First-principles data

According to r2SCAN+rVV10, a gain peak (mostly the C-H stretch of CH3 bonded to N) in the infrared difference spectrum (after less before, reacting groups only, field normal to the surface, 20 cm-1 line width) of the step O-SiMe3* + Sn(NMe2)4 → O-Sn(NMe2)3* + SiMe3(NMe2) (earlier: SiMe3(NMe2) binds at O-H and loses NMe2 as HNMe2) on α-cristobalite SiO2(101) with 4.9 single silanols per nm² (1.6 nm² cell) (remark: not checked against measurements; the product may have lower forms) has a gain in integrated IR intensity per cell, taken as that of one line of matching height of 110 km/mol.
According to r2SCAN+rVV10, a gain peak (mostly the C-H stretch of CH3 bonded to C; the higher in wavenumber of 2 such) in the infrared difference spectrum (after less before, reacting groups only, field normal to the surface, 20 cm-1 line width) of the step SiH3(NiPr2) → SiH3* + NiPr2* on adsorbate-free Ru(0001) (simulation cell of 1.0 nm²) (remark: not checked against measurements; the product may have lower forms) has a gain in integrated IR intensity per cell, taken as that of one line of matching height of 33 km/mol.